Simulation summary

* cubic Y4PSe3 (Pm-3m, no. 221): SevenNet-l3i5 (machine-learned potential) formation energy -1.78 eV per atom
* cubic CsRbTeI6 (F-43m, no. 216), ε_[001] = +3%, uniaxial: LDA volume 41.6 Å³ per atom
* In2TeS (Fmmm): r2SCAN volume 30.2 Å³ per atom
* InGaO3 (Cm), -1% uniaxial strain along [010]: PBE lattice constant a 12.95 Å, lattice constant b 3.243 Å, lattice constant c 6.140 Å, density 6.104 g/cm³, mean distance to the nearest neighbour 1.967 Å, shortest distance from O to its first shell of neighbours 1.901 Å
* trigonal Al3N2As (P3m1, no. 156): r2SCAN (remark: doubtful: it includes the strain energy of another functional's geometry) formation energy -0.89 eV per atom
* rhombohedral SnGeSSe (R3m, no. 160): SCAN computed band gap 0.41 eV
* monoclinic PtNi3GeSi3 (Pm, no. 6): PBE formation energy -0.49 eV per atom
* monoclinic CaCdI4 (P2/m, no. 10): PBE+D3(BJ) bulk modulus 15 GPa
* orthorhombic CaZrGe2Si2 (Imm2, no. 44), in the BaZrGe2Si2 lattice: PBE computed band gap 0.00 eV
* PtCoNiSi6 (I4mm): PBE volume 14.1 Å³ per atom
* rhombohedral TaCo3 (R-3m, no. 166), (0001) biaxial strain, ε = +2.4%: WC density of states within about 0.4 eV of the Fermi level 1.116 states/eV per atom
* tetragonal Ge2CO2 (I-4m2, no. 119), (001) biaxial strain, ε = -1%: HSE06@PBE computed band gap 2.80 eV
* B3 ZnO: vdW-DF shear modulus (Hill average) 49.11 GPa, Young's modulus (Hill average) 131.8 GPa, elastic constant C44 75.76 GPa; vs experimental value: ZnO (P63mc): shear modulus 45.6 GPa (ceramic, pore-free); ZnO (hexagonal, P63mc): Young's modulus 122 GPa (293 K, polycrystal average from single-crystal data)
* orthorhombic MnGeO4 (Cmmm, no. 65), (001) biaxial strain, ε = -1%: PBE electron effective mass 0.46 electron masses
* MnBr2, two-dimensional crystal, in the MnCl2 lattice: PBEsol+U largest spin moment on one atom 4.410 μB
* rhombohedral HfWCSi (R3m, no. 160), ε_[1-100] = -1%, uniaxial: PBEsol volume 13.9 Å³ per atom